At the DFT (r2SCAN) level, Bi1 Rh1 Sn1 (#216) shows a shortest Rh–Bi distance of 2.83 Å and a shortest Rh–Sn distance of 2.83 Å.
According to DFT (r2SCAN), LaIr3Si7 (R-3c) has a mean Bader charge on lanthanum atoms of 1.61 e, a mean Bader charge on iridium atoms of -1.61 e and a mean Bader charge on silicon atoms of 0.46 e.
According to r2SCAN+rVV10, K2NdTmS4 (P2/m) (remark: 4f levels left out) has a convex hull distance ΔE_hull of 11 meV atom⁻¹ and a D_calc of 4.14 g cm⁻³.
At the DFT (r2SCAN) level, Au1 In1 Pd2 (#123) shows a formation energy of -0.5 eV atom⁻¹.
At the DFT (r2SCAN) level, Ni4 Sc1 Ti3 (#166) shows a shortest Ti–Ni distance of 2.36 Å and a shortest Sc–Ni distance of 2.77 Å.
According to hybrid DFT (HSE06), Rb3LuCl6 (R-3) has a calculated band gap of 6.5 eV.
According to DFT (r2SCAN), Hf1 La1 Pd6 (#123) has an ε′(633 nm) of 29 and an Im(ε) at 633 nm of 26.
At the DFT (r2SCAN) level, C3 Mo2 Nb2 (#12) shows a cell volume per atom of 12 Å³/atom.
At the DFT (r2SCAN) level, Cu1 Pt3 Rh4 (#12) shows a volume-specific absorption cross-section σ_abs/V of a small sphere in H₂O (400–700 nm) of 9.0 μm²/μm³ and a volume-specific absorption cross-section σ_abs/V of a small sphere in H₂O (700–1350 nm) of 1.6 μm²/μm³.
At the DFT (r2SCAN) level, Co2 Ga9 La3 (#71) shows an average atomic basin volume of lanthanum from Bader analysis of 21.6 Å^3, an average atomic basin volume of cobalt from Bader analysis of 15.7 Å^3 and an average atomic basin volume of gallium from Bader analysis of 18.9 Å^3.
According to r2SCAN+rVV10, Ag1 In1 Se1 Te1 (#24) has a conduction-band effective mass of 0.07 m₀.
At the DFT (r2SCAN) level, Mo1 Ta3 W1 (#12) shows an unscreened plasma frequency of 5.93 eV, an RMS Fermi velocity of 5.52 ×10⁵ m/s, a bulk resistivity × electron mean free path of 8.46 ×10⁻¹⁶ Ω m², a minimum plasma energy ħω_p of 5.54 eV, a maximum plasma energy ħω_p of 6.32 eV and a product of bulk resistivity and mean free path (ρ0λ) along the optimal axis of 7.60 ×10⁻¹⁶ Ω m².
According to DFT (r2SCAN), B6 Mn23 (#225) has a total magnetic moment per atom of 0.2 μ_B/atom.
According to DFT (r2SCAN), Ag1 Ga4 Pt3 Y2 (#115) has a number of electrons in occupied 4d states per Y atom of 1.9, an yttrium 4d band centre (filled states only, Fermi level at zero) of -2.55 eV, a number of electrons in occupied 5d states per Pt atom of 9.0, a platinum 5d band centre (filled states only, Fermi level at zero) of -3.67 eV, a number of electrons in occupied 4d states per Ag atom of 9.7 and a silver 4d band centre (filled states only, Fermi level at zero) of -5.50 eV.
At the r2SCAN+rVV10 level, Mn2 Se6 V1 (#12) shows a mean Bader charge on manganese atoms of 1.13 e, a mean Bader charge on vanadium atoms of 1.41 e and a mean Bader charge on selenium atoms of -0.61 e.
According to DFT (r2SCAN), Ge3 La1 Ni2 (#139) has an imaginary part of the interband dielectric function at 0.5 eV of 67, an imaginary part of the interband dielectric function at 0.75 eV of 49, an imaginary part of the interband dielectric function at 1 eV of 31, an imaginary part of the interband dielectric function at 1.25 eV of 22, an imaginary part of the interband dielectric function at 1.5 eV of 19 and an imaginary part of the interband dielectric function at 2 eV of 13.
At the DFT (r2SCAN) level, Sr3In3Ga2 (Cmcm) shows an imaginary part of the interband dielectric function at 0.5 eV of 21, an imaginary part of the interband dielectric function at 0.75 eV of 27, an imaginary part of the interband dielectric function at 1 eV of 21, an imaginary part of the interband dielectric function at 1.25 eV of 23, an imaginary part of the interband dielectric function at 1.5 eV of 25 and an imaginary part of the interband dielectric function at 2 eV of 25.
At the DFT (r2SCAN) level, La1 Mn4 Si4 Y3 (#99) (remark: metallic, and in good metals electrons carry most of the heat) shows a ratio of bulk to shear moduli (K/G) of 1.35, a P-wave velocity VP of 5.55 km s⁻¹, a vt of 3.39 km s⁻¹, a mean sound velocity vm of 3.74 km s⁻¹, a Debye characteristic temperature of 410 K and a glass limit of κ_lat of 0.93 W/mK.
According to DFT (r2SCAN), Ge1 Pt1 Sc2 (#11) has an unscreened plasma frequency of 2.04 eV, an RMS Fermi velocity of 5.10 ×10⁵ m/s, a bulk resistivity × electron mean free path of 66.2 ×10⁻¹⁶ Ω m², a minimum plasma energy ħω_p of 0.78 eV, a maximum plasma energy ħω_p of 3.23 eV and a product of bulk resistivity and mean free path (ρ0λ) along the optimal axis of 28.7 ×10⁻¹⁶ Ω m².
At the DFT (r2SCAN) level, Mg3 Pd2 (#148) shows an average atomic basin volume of magnesium from Bader analysis of 7.0 Å^3 and an average atomic basin volume of palladium from Bader analysis of 34.4 Å^3.
At the hybrid DFT (HSE06) level, Fe2 O8 Os1 Sc1 (#65) shows a calculated smallest valence-to-conduction band separation at the same k-point of 1.42 eV.
At the DFT (r2SCAN) level, Ba2 K3 O6 Ru1 (#12) shows a number of electrons in occupied 2p states per O atom of 5.2 and a normalized first moment of the occupied O 2p projected density of states about the VBM of -2.10 eV.
At the r2SCAN+U level, AgCoF5 (C2/c) shows a conduction-band effective mass of 4.30 m₀.
At the r2SCAN+rVV10 level, Pu1 Rb4 Te8 U3 (#166) shows a mean Bader charge on rubidium atoms of 0.78 e, a mean Bader charge on uranium atoms of 1.73 e, a mean Bader charge on plutonium atoms of 1.57 e and a mean Bader charge on tellurium atoms of -1.23 e.